crystal; system; method; remark; ¹¹⁵In NQCC (C_Q) [MHz]
amorphous indium gallium zinc oxide with an atomic ratio of In:Ga:Zn = 3:1:1; "In atom (bonded to 6 O; 3.36 Å from the defect) at an O vacancy holding two H (charge +2; as one H on metal and a hydroxyl; the missing O was bonded to 1 In and 2 Ga; nearest metals Ga at 1.9 Å, Ga at 2.2 Å, In at 2.8 Å, In at 3.4 Å and In at 3.5 Å)"; HSE06 on r2SCAN geometries; "such values missed their lab check, which had only other elements; a learned potential made the glass"; 165
non-crystalline In-Zn oxide of metal composition In:Zn = 2:1; "In atom (bonded to 5 O; to 6 O without the defect; 2.93 Å from the defect) at an O vacancy (charge 0; the missing O was bonded to 3 In and 1 Zn; nearest metals In at 1.6 Å, Zn at 1.8 Å, In at 2.0 Å, In at 2.9 Å and In at 3.7 Å)"; LAK on r2SCAN geometries; "such values missed their lab check, which had only other elements; a learned potential made the glass; includes a lasting rearrangement of the glass"; 301